optB88-vdW//PBE0-D3(BJ) gives the gas-phase reaction CH3C(O)NCH2 → CH2NCO + CH3 a reaction enthalpy at 298 K of 264.3 kJ/mol.